Crystal	Functional	Remark	Ionization energy of occupied level 10, counted from the highest, degenerate levels grouped [eV]	Ionization energy of occupied level 11, counted from the highest, degenerate levels grouped [eV]	Ionization energy of occupied level 12, counted from the highest, degenerate levels grouped [eV]
gaseous pyrrole	G0W0@ωB97X-D3(BJ)//ωB97X-D3(BJ)	not checked against measurements	23.0	24.4	29.9